Calculated properties

crystal; functional; remark; upper bound on log10(k∞/s⁻¹) at 200 °C; upper bound on log10(k∞/s⁻¹) at 300 °C; upper bound on log10(k∞/s⁻¹) at 400 °C
gas-phase reaction SbMe2(OiPr) → SbMe2 + OiPr; a collision-limit estimate on CCSD(T)//PBE0-D3(BJ); not checked against measurements; -14.4; -8.5; -4.4
gas-phase reaction MoO2Cl2(PMe3) → MoO2Cl2 + PMe3; a collision-limit estimate on r2SCAN-D4//PBE0-D3(BJ); not checked against measurements; 7.8; 9.6; 10.9